{"compound": "bare m-ZrO2(-111) surface", "system": "Br atom (in Br3Si; bonded to Si, and to Zr of the surface) of reacted SiBr4 (split into Br3Si (on O and Zr) and Br (on Zr)), 0.75 nm⁻² coverage", "method": "r2SCAN ΔSCF on r2SCAN+rVV10 geometries", "remark": "its lab check passed, but had no case like this; other products may be lower", "core-level Br 3d5/2 binding energy (from the vacuum level of the adsorbate-free surface, calibrated to one measured line) [eV]": 75.78}
{"compound": "OH/H-terminated AlN(10-10) (one OH on each top-layer Al, one H on each top-layer N)", "system": "Br atom (no bond to the surface; accepting 2 H bonds from N, accepting 2 H bonds from O) of reacted HBr (split into Br (with no bond to the surface) and H (on O)), 1.08 nm⁻² coverage", "method": "r2SCAN ΔSCF on r2SCAN+rVV10 geometries", "remark": "its lab check passed, but had no case like this; the surface is metastable, as it has a lower form; other products may be lower", "core-level Br 3d5/2 binding energy (from the vacuum level of the adsorbate-free surface, calibrated to one measured line) [eV]": 72.91}
{"compound": "Si(001)–SiO2 interface", "system": "added Br atom (bonded to 1 Si at 2.22 Å; 0.8 Å into the amorphous SiO2 from the interface) at a Si dangling bond (backed by three Si, a model of the Pb1 centre) with added Br (charge 0; at the interface) in a stack", "method": "HSE06 ΔSCF", "remark": "atoms' shifts narrowly missed their lab check; one small model of the interface", "core-level Br 3d5/2 binding energy (from the valence band maximum of Si, calibrated to one measured line) [eV]": 68.58}
{"compound": "bare Mo(110)", "system": "Br atom (bonded to 3 Mo of the surface) of adsorbed atomic Br, coverage 0.89 per nm²", "method": "r2SCAN ΔSCF on r2SCAN+rVV10 geometries", "core-level Br 3d5/2 binding energy (from the Fermi level, calibrated to one measured line) [eV]": 69.68}
{"compound": "Ge(100)-(2×1) slab with one OH at the same end of every dimer in a row and one H at the opposite end", "system": "Br atom (no bond to the surface; accepting 2 H bonds from O) of reacted HBr (split into Br (with no bond to the surface) and H (on O)), 0.78 nm⁻² coverage", "method": "HSE06 ΔSCF on r2SCAN+rVV10 geometries", "remark": "its lab check passed, but had no case like this; other products may be lower", "core-level Br 3d5/2 binding energy (from the vacuum level of the adsorbate-free surface, calibrated to one measured line) [eV]": 72.39}
{"compound": "amorphous HfO2 with 6.7 OH groups/nm²", "system": "Br atom (bonded to Si, and to Hf of the surface) of intact adsorbed SiBr4, 0.84 nm⁻² coverage", "method": "PBEsol ΔSCF on r2SCAN+rVV10 geometries", "remark": "its lab check passed, but had no case like this; one small patch, and a learned potential made the glass; at best metastable, as a reacted form is lower", "core-level Br 3d5/2 binding energy (from the vacuum level of the adsorbate-free surface, calibrated to one measured line) [eV]": 73.21}
{"compound": "CoSi2(111) (bare, Si-Co-Si termination)", "system": "Br atom (bonded to Si and Co of the surface) of reacted TiBr4 (split into Br3Ti (on Co and Si) and Br (on Co and Si)), 0.91 nm⁻² coverage", "method": "r2SCAN ΔSCF on r2SCAN+rVV10 geometries", "remark": "its lab check passed, but had no case like this; other products may be lower", "core-level Br 3d5/2 binding energy (from the Fermi level, calibrated to one measured line) [eV]": 69.14}
{"compound": "a-Si3N4 carrying 4.3 F and 4.3 NH per square nanometre", "system": "Br atom (no bond to the surface; accepting 2 H bonds from N) of reacted HBr (split into Br (with no bond to the surface) and H (on N)), 0.86 nm⁻² coverage", "method": "HSE06 ΔSCF on r2SCAN+rVV10 geometries", "remark": "its lab check passed, but had no case like this; one small patch, and a learned potential made the glass; the surface is metastable, as it has a lower form; other products may be lower", "core-level Br 3d5/2 binding energy (from the vacuum level of the adsorbate-free surface, calibrated to one measured line) [eV]": 71.94}